{"formula": "Mg3RhSn", "sg": "Cmcm", "case": "119Sn Mössbauer spectrum", "xc": "DFT-r2SCAN", "tin isomer shift referenced to SnO2 or CaSnO3 [mm/s]": 1.82, "quadrupole splitting ΔEQ of Sn [mm/s]": 1.60, "main component Vzz of the EFG tensor at Sn [×10²¹ V/m²]": -18.9, "electric field gradient asymmetry η at the tin nucleus": 0.33}
{"formula": "cubic Y6Sn2ON", "sg": "Fm-3m", "case": "recoil-free γ-ray resonance absorption by tin-119", "xc": "DFT-r2SCAN", "tin isomer shift referenced to SnO2 or CaSnO3 [mm/s]": 1.58, "quadrupole splitting ΔEQ of Sn [mm/s]": 0.00}